First-principles data

BCl3 adsorbed on bare RuO2(110), coverage 0.85 per nm², intact by vdW-DF2 (remark: at best metastable, as a reacted form is lower in r2SCAN+rVV10) => length of the shortest adsorbate-to-surface B-O bond 1.48 Å